{"formula": "AuBaBiCa", "sg": "F-43m, no. 216", "xc": "HSE12s", "calculated smallest direct gap [eV]": 0.935}